## CaTiTeO₆ (space group P312), Ti(Te) defect
r2SCAN with HSE06 band edges results
remark: further charges may be stable
(-1/-2) thermodynamic transition level above the valence band edge: 1.93 eV
(-1/-2) thermodynamic transition level below the conduction band edge: 2.36 eV